amorphous In-Ga-Zn oxide (In:Ga:Zn = 3:1:1), 14 Zn atoms, defect-free, quenched sample 5 | LAK on r2SCAN geometries (remark: such values missed their lab check; a learned potential made the glass) | avg. ⁶⁷Zn QCC magnitude (C_Q, all sites) 25.1 MHz | average absolute ⁶⁷Zn NQCC (C_Q) across the 12 sites bonded to 4 O atoms 20.6 MHz
amorphous oxide with a metal composition of In:Ga:Zn = 1:3:6, 42 Zn atoms, defect-free, melt-quenched sample 7 | LAK on r2SCAN geometries (remark: such values missed their lab check; a learned potential made the glass) | avg. ⁶⁷Zn QCC magnitude (C_Q, all sites) 21.4 MHz | average absolute ⁶⁷Zn NQCC (C_Q) across the 38 sites bonded to 4 O atoms 20.8 MHz | average absolute ⁶⁷Zn NQCC (C_Q) across the 3 sites bonded to 5 O atoms 16.2 MHz